DFT results

HfGa2-type TiAl₂(001) slab, film thickness 18.1 Å
functional: EAM (force field)
specific surface energy: 1.09 J/m^2

TaSiC₂(112̄0) slab (space group R3m, rhombohedral), film thickness 9.6 Å
functional: DFT (PBEsol)
electronic density of states near the Fermi level (within about 0.2 eV): 0.258 states/eV per atom

NbAs₂(100) slab (space group C2/m, monoclinic), film thickness 16.4 Å
functional: r2SCAN meta-GGA
remark: doubtful: it includes the strain energy of another functional's geometry
specific surface energy: 1.56 J/m^2

Ga₃As₂P(100) slab (space group I4̄m2, tetragonal), film thickness 8.0 Å
functional: r2SCAN meta-GGA
theoretical direct band gap: 1.682 eV